{"formula": "vacuum-separated Hf₀.₅Zr₀.₅O₂ (-111) slab containing 3 cation layers and constructed from the monoclinic structure (space group P21/c)", "case": "Hf/Zr alternating plane by plane, after adsorption of 4 H₂O per side per 44 Å² cell", "xc": "r2SCAN+rVV10", "remark": "not checked against measurements", "mean metal–ligand bond distance ⟨d⟩ in metal layer 1 numbered from the surface and averaged over the two faces [Å]": 2.143, "mean metal–ligand bond distance ⟨d⟩ in metal layer 2 numbered from the surface and averaged over the two faces [Å]": 2.135}
{"formula": "vacuum-separated ZrO₂ (-101) slab containing 8 cation layers and constructed from the monoclinic structure (space group P21/c)", "case": "under +1.5% biaxial strain, clean surfaces", "xc": "r2SCAN+rVV10", "remark": "not checked against measurements", "mean metal–ligand bond distance ⟨d⟩ in metal layer 1 numbered from the surface and averaged over the two faces [Å]": 2.048, "mean metal–ligand bond distance ⟨d⟩ in metal layer 2 numbered from the surface and averaged over the two faces [Å]": 2.149, "mean metal–ligand bond distance ⟨d⟩ in metal layer 3 numbered from the surface and averaged over the two faces [Å]": 2.177, "mean metal–ligand bond distance ⟨d⟩ in metal layer 4 numbered from the surface and averaged over the two faces [Å]": 2.150}
{"formula": "slab model of the antipolar orthorhombic Pbca HfO₂ (100) surface (free-standing, 6 cation layers)", "case": "10.0 × 5.2 × 5.0 Å cell setting, -1.5% equibiaxial strain, adsorbate-free", "xc": "r2SCAN+rVV10", "remark": "not checked against measurements", "average bond length d_avg in cation layer 1 counted from the side where the vacuum level is higher [Å]": 2.061, "average bond length d_avg in cation layer 2 counted from the side where the vacuum level is higher [Å]": 2.093, "average bond length d_avg in cation layer 3 counted from the side where the vacuum level is higher [Å]": 2.121, "average bond length d_avg in cation layer 4 counted from the side where the vacuum level is higher [Å]": 2.123, "average bond length d_avg in cation layer 5 counted from the side where the vacuum level is higher [Å]": 2.117, "average bond length d_avg in cation layer 6 counted from the side where the vacuum level is higher [Å]": 2.075}